Computed values

At the DFT (PBE) level, the (100) surface of PdZnAl4 (I422) (9.3 Å film) shows a vacuum work function of 4.05 eV.